Calculations on MoOCl4 adsorbed on bare Ir(111) (coverage 0.98 per nm², intact) with r2SCAN+rVV10 (remark: partly dissociated, with a bond stretched by over 18%; at best metastable, as a reacted form is lower in r2SCAN+rVV10) yield a surface preparation energy (distortion to the adsorption geometry) of 0.31 eV, an adsorbate preparation energy of 4.09 eV, an interaction energy of the deformed adsorbate and surface of -7.85 eV, a nonlocal dispersion contribution to the adsorption energy of -0.92 eV, a change in zero-point energy upon adsorption of 0.02 eV and a highest harmonic ν̃ of the adsorbate of 759 cm^-1.
Calculations on AlMe3 adsorbed on AlN(10-10), with one OH on each top Al and one H on each top N (undissociated, 1.08 molecules/nm²) with r2SCAN+rVV10 (remark: the surface is metastable, as it has a lower form) yield a surface preparation energy (distortion to the adsorption geometry) of 0.35 eV, an adsorbate preparation energy of 0.38 eV, an interaction energy of the deformed adsorbate and surface of -2.19 eV and a nonlocal dispersion contribution to the adsorption energy of -0.34 eV.
Calculations on SiMe3F adsorbed on Si0.5Ge0.5(100)-(2×1), with one H on each dimer atom (coverage 0.82 per nm², intact) with r2SCAN+rVV10 (remark: one random arrangement of the alloy) yield a surface preparation energy (distortion to the adsorption geometry) of 0.01 eV, an adsorbate preparation energy of 0.01 eV, an interaction energy of the deformed adsorbate and surface of -0.36 eV and a nonlocal dispersion contribution to the adsorption energy of -0.26 eV.
With r2SCAN+rVV10, we obtain for SiMe3(NMe2) adsorbed on bare TiN(111), ending in Ti (undissociated, 1.08 molecules/nm²) (remark: the slab's magnetism is unchecked; the slab's magnetism is probably much exaggerated; at best metastable, as a reacted form is lower in r2SCAN+rVV10) a surface preparation energy (distortion to the adsorption geometry) of 0.12 eV, an adsorbate preparation energy of 0.40 eV, an interaction energy of the deformed adsorbate and surface of -1.64 eV and a nonlocal dispersion contribution to the adsorption energy of -0.67 eV.